Computed values

Within r2SCAN with HSE06 band edges, Mo(i) in monoclinic GaAl7N8 (#8) (chemically ordered alloy) (remark: a lower state may be missing; a charge may not be stable) is found to have a lowest stable charge state q of -2 e.
Within B2GP-PLYP-D3(BJ)//ωB97X-D3(BJ), the gas-phase ion-pair formation e⁻ + CH2OMe → OCH3⁺ (rearranged) + CH2⁻ + e⁻ (parent molecule: methoxymethyl radical) (remark: not checked against measurements) is found to have a thermodynamic energy threshold E_thr at 0 K of 10.74 eV.
Within r2SCAN+rVV10, one Ar atom in amorphous-phase TiO2 (at the top of the barrier for crossing a ring of 5 Ti and 5 O at one periodic cell's bottleneck, centred 1.46 Å from the nearest atom of the undisturbed structure, closest gas–glass contact Ar–O 2.40 Å) (remark: a learned potential made the glass; bonds of the glass change; a lower path may be missing) is found to have a guest harm. vib. freq. (highest, glass fixed) of 320 cm-1 and a harmonic wavenumber ν̃ of the 2nd highest guest mode in a rigid glass matrix of 280 cm-1.
Within HSE06 ΔSCF on r2SCAN+rVV10 geometries, a Zr atom (bonded to 4 Cl, and to 2 O of the surface) of intact adsorbed ZrCl4 on α-cristobalite SiO2(101) surface with 4.9 single silanol groups per nm² (0.61 nm⁻² coverage) (remark: its lab check passed, but had no case like this; its calibration, in a metal, may not carry over; less sure for a transition metal in a compound) is found to have a BE(Zr 3d5/2) relative to E_vac of the surface prior to adsorption (single-line experimental calibration) of 188.18 eV.
The band of the Ge-Si stretch of Si bonded to three Cl and Ge (mixed with the skeletal bend at Si bonded to three Cl and Ge; symmetric Si-Cl stretch of Cl bonded to Si; one mode per cell) at the reacting site after the step SiCl2(g) + Cl* → SiCl3* (at a surface Ge atom next to Si) on Cl-terminated Si(001)-(2×1) (in-plane cell area of 2.4 nm²) was studied in rev-vdW-DF2 (remark: not checked against measurements; the product may have lower forms), where its infrared intensity I_⊥ (per cell, field perpendicular to the surface plane) equals 0.3 km/mol.
Within LAK on r2SCAN geometries, an O atom (bonded to 1 In and 2 Ga; 2.87 Å from the defect) at an O vacancy holding one H (charge -1; as H on metal; the missing O was bonded to 2 Ga and 1 Zn; nearest metals Zn at 1.5 Å, Ga at 1.7 Å, Ga at 2.1 Å, In at 3.3 Å and In at 3.8 Å) in underdense amorphous InGaZnO4 of density 5.24 g/cm³ (remark: such values missed their lab check; a learned potential made the glass; metals trap two of the electrons, and in HSE06 such forms are almost never as stable as charge +1) is found to have a nuclear quadrupole coupling constant C_Q of ¹⁷O of 3.07 MHz.
Within DFT-r2SCAN, the fcc Cu/CrB-type HfAl interface with (111)/(001) orientation (from bottom to top, interface supercell of 19:6 surface cells, strain no more than 1.7%, close-packed rows 10° off those of the crystal before) (remark: an idealized interface) is found to have an interplanar distance across the Cu/HfAl interface (Cu lower, HfAl upper) of 2.20 Å, a closest Cu–Al contact across the lower Cu/upper HfAl interface of 2.37 Å and a closest Cu–Hf contact across the lower Cu/upper HfAl interface of 2.56 Å.
Within RPBE on rescaled PBEsol geometries, a substrate-free layer, 4.98 nm thick, parallel to the (111) plane of cubic platinum (#225) (22 ML thick) is found to have a DOS at E_F of 2.23 states/(eV atom).